Calculated properties

DFT (LDA) run on ordered Mg0.8Zn0.2O [Immm] (remark: without LO-TO splitting) finished: highest optical phonon frequency at Γ = 628 cm-1
DFT-r2SCAN run on hcp zinc, [0001] axis strained uniaxially by -2% (remark: without LO-TO splitting) finished: highest optical phonon frequency at Γ = 162 cm-1 [experiment: unstrained Zn (hcp, P63/mmc): highest zone-centre phonon = 4.57 THz (80 K, Γ3+ mode)]